Simulation summary

Task: estimate the DFT-PBEsol result for VTiHfSi<sub>2</sub>Ge in No. 59 (remark: doubtful: the cell and its end members may not have kept one structure).
Answer: Ti<sub>2</sub>VSi<sub>2</sub>Ge–Hf<sub>2</sub>VSi<sub>2</sub>Ge mixing energy (Cmmm endmembers as reference) 9.357 meV atom⁻¹